DFT results

According to DFT (r2SCAN), a P vacancy near the Al$_{2}$O$_{3}$/InP(001) (In-terminated) interface (7.9 Å into the InP from interface 2, the lower cation-terminated (001) face of InP against Al2O3, at a site bonded to 4 In) (remark: one site in one model; shallow levels aren't counted) has an equilibrium charge state with E$_{F}$ = E$_{VBM}$ of InP of 3 e and a q (E$_{F}$ at InP CBM) of -1 e.